Simulation summary

formula  space group  case  theory  remark  result
NaMgAsO4  I-4  -  DFT-PBEsol  -  Hill-averaged shear modulus G_H 18.07 GPa; E_VRH 47.85 GPa; elastic stiffness constant C11 76.19 GPa; elastic stiffness constant C12 32.16 GPa; elastic stiffness constant C13 36.33 GPa
Sc4Sb3S  Cmmm  -  rMS-RPBEl  -  average DOS within approximately ±0.2 eV of the Fermi level 0.308 states/eV per atom
Zn3Cd3SeTe5  P3m1  +1% [0001] uniaxial strain  Stillinger-Weber (force field)  -  lowest optical phonon frequency at Γ (imaginary shown as negative) 27.56 cm⁻¹
Ga3P2As  I-4m2  -3% biaxial strain in the (001) plane  DFT-r2SCAN  -  strain energy E_s 18.48 meV/atom; mean biaxial stress (tension positive) -4.752 GPa
AuAgPt2Zr8  I4/mmm  -  EAM (force field)  -  atomic volume 21.4 Å^3/atom
pyrochlore lutetium titanate  Fd-3m  -0.5% [001] uniaxial strain  PET-OMAD-S+D3(BJ) (machine-learned potential)  -  strain energy E_s 0.273 meV/atom; σ (uniaxial, tension positive) -1.583 GPa
Pb2Cs2O3  I213  -  DFT-HSE06  -  calculated E_g 2.52 eV
InCdPS  R3m  -2.4% [0001] uniaxial strain  DFT-r2SCAN  -  average strain perpendicular to the loading direction 0.650 %
SnAu10Ge  P-1  -  rMS-RPBEl  doubtful: it includes the strain energy of another functional's geometry  E_f -0.01 eV/atom
Au4Ag3  I4/mmm  -  DFT-HSE06  -  atomic volume 17.6 Å^3/atom
CuSiAsS  R3m  -  DFT-r2SCAN  -  average electron effective mass 0.25 m_0
RuB2-type osmium diboride  -  (001) plane strained biaxially by +2%  DFT-HSE06  -  average DOS within approximately ±0.2 eV of the Fermi level 0.134 states/eV per atom; strain energy E_s 15.75 meV/atom; mean biaxial stress (tension positive) 13.34 GPa